* SrIrIn2 (space group #63): DFT-r2SCAN reflectivity at 450 nm 46 %, reflectivity at 550 nm 47 %, reflectivity at 633 nm 55 %, reflectivity at 650 nm 55 %
* Nb3V3Rh2 (space group #25): DFT-r2SCAN reflectivity at 450 nm 63 %, reflectivity at 550 nm 68 %, reflectivity at 633 nm 69 %, reflectivity at 650 nm 68 %
* Pt12AuIn3 (space group P4/mmm): DFT-r2SCAN reflectivity at 450 nm 59 %, reflectivity at 550 nm 65 %, reflectivity at 633 nm 67 %, reflectivity at 650 nm 66 %
* HfNbGe (space group #139): DFT-r2SCAN reflectivity at 450 nm 50 %, reflectivity at 550 nm 57 %, reflectivity at 633 nm 54 %, reflectivity at 650 nm 54 %
* PrPdSb2 (space group #129): r2SCAN+rVV10 reflectivity at 450 nm 45 %, reflectivity at 550 nm 42 %, reflectivity at 633 nm 53 %, reflectivity at 650 nm 56 %
* ScMoAl (space group #74): DFT-r2SCAN reflectivity at 450 nm 53 %, reflectivity at 550 nm 56 %, reflectivity at 633 nm 58 %, reflectivity at 650 nm 58 %
* PtAu5 (space group #65): DFT-r2SCAN reflectivity at 450 nm 55 %, reflectivity at 550 nm 62 %, reflectivity at 633 nm 69 %, reflectivity at 650 nm 70 %
* Fe2CoRh (space group #123): DFT-r2SCAN reflectivity at 450 nm 56 %, reflectivity at 550 nm 53 %, reflectivity at 633 nm 53 %, reflectivity at 650 nm 53 %
* Sr2Pt4Ge3Sb (space group #115): DFT-r2SCAN reflectivity at 450 nm 49 %, reflectivity at 550 nm 54 %, reflectivity at 633 nm 61 %, reflectivity at 650 nm 63 %
* Mn6AlSi (space group #123): DFT-r2SCAN reflectivity at 450 nm 50 %, reflectivity at 550 nm 53 %, reflectivity at 633 nm 53 %, reflectivity at 650 nm 53 %
* CaCuGe2 (space group #63): DFT-r2SCAN reflectivity at 450 nm 46 %, reflectivity at 550 nm 44 %, reflectivity at 633 nm 50 %, reflectivity at 650 nm 52 %
* YMg3Ni2 (space group #12): DFT-r2SCAN reflectivity at 450 nm 55 %, reflectivity at 550 nm 57 %, reflectivity at 633 nm 61 %, reflectivity at 650 nm 61 %